A Cl atom (bonded to Si of the surface) of reacted SiCl4 (split into Cl3Si (on O) and Cl (on Si)) on amorphous SiO2 after drying, with 1.4 free OH/nm² and exposed, strained Si centers (coverage 0.69 × 10¹⁴ cm⁻²) was studied in r²SCAN ΔSCF on r²SCAN+rVV10 geometries (remark: not checked against measurements; one small patch, and a learned potential made the glass; the surface is metastable, as it has a lower form; other products may be lower), where its Cl 2p3/2 core-electron binding energy shift (ΔCEBE) relative to Cl bound to Si in an isolated SiCl4 molecule equals -0.74 eV, its Cl 2p3/2 initial-state shift vs. Si-bound Cl in SiCl4(g) equals -0.14 eV and its Cl 2p3/2 BE shift due to final-state effects, referenced to Cl bound to Si in SiCl4 vapor equals -0.60 eV.
Within PBEsol ΔSCF on r²SCAN+rVV10 geometries, a Cl atom (bonded to 3 Ru of the surface) of reacted WOCl4 (split into Cl3OW (on Ru) and Cl (on Ru)) on bare Ru(0001) (coverage 0.99 per nm²) (remark: not checked against measurements; other products may be lower) is found to have a chemical shift of the chlorine 2p3/2 binding energy relative to chlorine bonded to tungsten in WOCl4 vapour, corrected by adding the work function of the adsorbate-free surface of -1.85 eV.